Calculated properties

Q: What does HSE06-D3(BJ)//r2SCAN+rVV10 give for the reaction Mo(CO)5* + H2 → Mo(CO)4(H2)* + CO on AlN(0001), with NH2 on three in four of the top Al atoms and NH3 on the rest, carrying the product of Mo(CO)6 → Mo(CO)5* + CO (1.00 nm² cell) (remark: not checked against measurements; the polar slab has an unscreened field)?
A: The ΔE_rxn (separated reactants → adsorbed products) is 0.84 eV, the reaction energy from the separated reactants to the separated products is 1.03 eV and the gaseous product desorption energy is 0.19 eV.

Q: What does rev-vdW-DF2//r2SCAN+rVV10 give for the reaction [C5H7O2]* + Mo(NtBu)2(NMe2)2 → NMe2* + [C5H7O2]Mo(NtBu)2(NMe2)* (Mo(NtBu)2(NMe2)2 = bis(tert-butylimido)bis(dimethylamido)molybdenum) at a full inhibitor layer of acetylacetone (enol) (bound by Hacac → C5H7O2* + ½ H2; 3.4 per nm²) on bare (100) face of TiN (1.78 nm² surface unit cell) (remark: not checked against measurements; from a constrained structure, not a true saddle; its electronic state is in doubt)?
A: The barrier height measured from the adsorbed state is 5.46 eV.